Calculated properties

trigonal PdCd2 (space group P-3m1) / GGA-PBEsol / formation energy per atom: -0.18 eV per atom
BaMgAg2Al (space group I-4m2) / HSE / formation energy per atom: -0.20 eV per atom
tetragonal Hf4PtCu (space group P4/mmm) / HSE / formation energy per atom: -0.47 eV per atom
rhombohedral Zn7S4Te3 (space group R3m) / DFT-LDA (remark: doubtful: it includes the strain energy of another functional's geometry) / formation energy per atom: -0.63 eV per atom
trigonal Ge6SSe4Te (space group P3m1) / HSE / formation energy per atom: -0.14 eV per atom
In5AlP4Bi2 (space group P3m1) / r2SCAN+D4 / formation energy per atom: -0.20 eV per atom
cubic TaRuSb (space group F-43m) / LAK / formation energy per atom: -0.48 eV per atom
orthorhombic NbW2C2N (space group Amm2) / optPBE-vdW / formation energy per atom: -0.49 eV per atom
orthorhombic PbSiO4 (space group Cmmm) / r²SCAN / formation energy per atom: -1.70 eV per atom
trigonal Pb3SSe2 (space group P-3m1) / PET-MAD-S 1.6 (machine-learned potential) / formation energy per atom: -0.69 eV per atom
InVSe2 (space group P-6m2) / DFT-LDA (remark: doubtful: it includes the strain energy of another functional's geometry) / formation energy per atom: -0.61 eV per atom
cubic Sr2AlNbO6 (strontium aluminum niobate) (space group Fm-3m) / SOGGA / formation energy per atom: -3.08 eV per atom
cubic CoRh3Si8 (space group Pm-3m) / r²SCAN / formation energy per atom: -0.48 eV per atom
NaCd2ScSe3S (space group Cm) / r2SCAN+rVV10 / formation energy per atom: -1.18 eV per atom
orthorhombic ordered Cd0.75Zn0.25Te (space group Pmm2) / r²SCAN / formation energy per atom: -0.56 eV per atom
rhombohedral KRhTe2 (space group R-3m) / GGA-PBEsol / formation energy per atom: -0.61 eV per atom